Formula  Space group  Method  Result
orthorhombic iridium(IV) fluoride (IrF4)  Cmce, orthorhombic  r²SCAN+rVV10  formation energy -1.6 eV per atom
orthorhombic Th2Al2C3 (thorium aluminum carbide)  Pnnm, orthorhombic  DFT (r2SCAN)  states at the Fermi level per eV per atom of its element (Th 6d) 0.041; states at the Fermi level per eV per atom of its element (Th 5f) 0.039; states at the Fermi level per eV per atom of its element (Al 3p) 0.041; states at the Fermi level per eV per atom of its element (C 2p) 0.050
orthorhombic FrK2PtO2 (francium potassium platinum oxide)  Pnnm, orthorhombic  DFT (r2SCAN)  field gradient Vzz (O) -8.70 ×10²¹ V/m²; field gradient's asymmetry (O) 0.08; quadrupole coupling size (O) 5.38 MHz; highest NQR line (O) 1.61 MHz
trigonal V2WSe4S2  P3m1, trigonal  hybrid DFT (HSE06)  calculated least direct gap 1.18 eV; calculated band gap with spin-orbit coupling 0.73 eV
orthorhombic TiAtCl2  Amm2, orthorhombic  hybrid DFT (HSE06)  sizes of the largest moments within atomic spheres (Ti) 0.75 μB
Ca2CoTaO6  P21/m  r²SCAN+U  shear modulus 90.1 GPa; Young's modulus 230 GPa; Poisson ratio 0.28; density 5.95 g/cm³; hydrostatic bulk modulus 171 GPa; universal anisotropy index 0.10
tetragonal Zr-Fe-Bi compound Zr5Fe2Bi  I4/mcm, tetragonal  DFT (r2SCAN)  formation energy -0.1 eV per atom
rhombohedral Zr-Pd-Zn compound Zr3PdZn8  R3m, rhombohedral  DFT (r2SCAN)  nearest neighbours (Zn–Zn) 2.54 Å; nearest neighbours (Zr–Zn) 2.94 Å; nearest neighbours (Pd–Zn) 2.96 Å